BaPdBiO6 (P312) by LDA → lowest optical phonon frequency at Γ (imaginary shown as negative) 75.70 1/cm
Cr5Te (Cmmm), at 8 GPa by optB88-vdW → electronic density of states near the Fermi level (within about 0.2 eV) 0.844 states/eV per atom
Sc3ZnAl3Ge2 (P-62m) by r2SCAN → volume 17.6 Å³ per atom
MoMn4 (I4/m) by PBEsol → computed band gap 0.00 eV
PtAl (P4/nmm) by LDA → ab-plane ρ × λ 9.348 10⁻¹⁶ Ω m², bulk resistivity × MFP, c direction 10.90 10⁻¹⁶ Ω m²
TiF (R-3m), at 6 GPa by LDA → volume 11.6 Å³ per atom
Sc3Pt2 (P-3m1) by PBEsol → ρ(300 K) 17.0 uOhm cm
MnNi2Pt9 (P-3m1) by PBEsol → electronic density of states near the Fermi level (within about 0.4 eV) 1.257 states/eV per atom, spin polarisation of the electronic states near the Fermi level -14.33 %, GH 100.1 GPa, E_Hill 266.4 GPa, maximum phonon frequency at Γ (simulation cell) 219.4 1/cm, highest spin moment of any atom 3.725 Bohr magnetons